Computed values

## cleavage of the YCl3–H2O bond in gas-phase YCl3(OH2)
r2SCAN-D4//ωB97X-D3(BJ) results
remark: not checked against measurements
bond dissociation energy (BDE) at 0 K: 1.17 eV

## vapor-phase elimination of atomic Cl from IrCl(NH2) to give Ir(NH2)
r2SCAN-D4//ωB97X-D3(BJ) results
remark: not checked against measurements; a ground state's spin is unsure
bond dissociation energy (BDE) at 0 K: 4.09 eV

## gas-phase dissociation SnHMe3 → SnMe3 + H
PBE0-D3(BJ)//ωB97X-D3(BJ) results
remark: not checked against measurements
bond dissociation energy (BDE) at 0 K: 3.12 eV

## Zn + NCO dissociation channel of the isolated Zn(NCO) molecule
CCSD(T)//ωB97X-D3(BJ) results
remark: not checked against measurements
bond dissociation energy (BDE) at 0 K: 2.02 eV